First-principles data

GGA-PBEsol predicts that BaFeRuO6 [P312] (remark: doubtful) has a N(E) within ~0.4 eV of EF of 0.447 states/eV per atom, a GH of 39.52 GPa, a modulus of elasticity (Hill average) of 105.1 GPa, a highest Gamma-point phonon wavenumber of the calculated cell of 657.7 cm⁻¹, a maximum atom-resolved spin moment of 1.688 Bohr magnetons and an excess enthalpy over a mechanical mixture of P-31m BaRu2O6 and P-31m BaFe2O6 of -28.91 meV/atom. r²SCAN gives LuCuGe [P63mc] (remark: without LO-TO splitting) a highest-frequency Γ mode without LO–TO splitting of 225 cm⁻¹. HSE predicts that Ti3Ru2Au [P4/mmm] has an average volume per atom of 15.2 Å3/atom. HSE03+SOC gives CsSnFBr2 [P21/m] a calculated band gap Eg of 3.37 eV. HSE gives In3Al2NAs4 [Imm2] a calculated band gap Eg of 0.00 eV. optPBE-vdW gives InAl2B2N5 [Imm2] (remark: without LO-TO splitting) a highest-frequency Γ mode without LO–TO splitting of 910 cm⁻¹. PET-OMAD-S+D3(BJ) (machine-learned potential) gives epsilon-InSe an average volume per atom of 27.3 Å3/atom. MACE-MPA-0 (machine-learned potential) gives RhCu2Al [F-43m] (remark: without LO-TO splitting) a highest-frequency Γ mode without LO–TO splitting of 280 cm⁻¹.